K2Br3 [R-3c, no. 167], at 2 GPa
functional: DFT-PBE
volume: 32.7 Å³ per atom